Simulation summary

| Compound | Symmetry | Case | Theory | Remark | Surface energy [J/m2] |
|---|---|---|---|---|---|
| Cu2Sb-type Mn2As | - | (001) face, 6.3 Å film | r²SCAN | doubtful: it includes the strain energy of another functional's geometry | 0.90 |
| Ge1 Ru1 | Pm-3m | (110) face, 17.2 Å film | GGA-PBEsol | doubtful: it includes the strain energy of another functional's geometry | 1.60 |